DFT results

the product complex of the gas-phase ligand exchange Rh(hfac)(CO)2 + AlH(CH3)2 → RhH(CO)2 + Al(hfac)(CH3)2, singlet; hfac: hexafluoroacetylacetonate | PBE0-D3(BJ)//ωB97X-D3(BJ) (remark: not checked against measurements) | H − H(separated reactants) at 298 K -215.9 kJ mol⁻¹
the product complex of the gas-phase ligand exchange PtF6 + Al(CH3)2Cl → PtClF5 + Al(CH3)2F, triplet | ωB97X-D3(BJ) | d(Al–F) for the bond formed by the reaction 1.66 Å | MBO(Al–F) for the bond formed during the reaction 1.10
amorphous LaAlO3, reaction La-O + H2 → La-H + H-O of one molecule with one La-O bond, at one 2.5 Å bond picked as typical, with the attacked La bonded to 8 O, and the leaving O to 1 Al and 3 La at angles of 92°, 98° and 104° to the bond, at the transition state | r2SCAN+rVV10 (remark: a learned potential made the glass; other bonds change too; leaves out any barrier to the bond's final parting) | Bader charge on the attacked La atom 2.13 e | Bader charge on the leaving O atom -1.47 e | partial charge (Bader) on the attacking H of the molecule -0.64 e | partial charge (Bader) on the transferred H 0.61 e
PtAl2 [Fm-3m], S trapped at a vacancy of Al, S next to 4 Pt and 6 Al, including the vacancy's formation, S taken from H2S with release of H2, removed Al referred to the pure element | PBEsol on rescaled r2SCAN geometries (remark: not checked against measurements) | solution energy E_sol excluding zero-point energy 1.47 eV | ΔE_sol (with r2SCAN ZPE correction) 1.37 eV